formula & case & method & minimum principal value of the onsite force-constant tensor Φ$_{ii}$ of the phosphorus atom [eV/Å²] & P self-force constant in the principal direction of intermediate stiffness [eV/Å²] & on-site force constant of P along the stiffest direction [eV/Å²] \\
\hline
AlAs & P$_{i}$ defect, net charge -1 e & DFT (r2SCAN) & 7.1 & 7.6 & 19.1 \\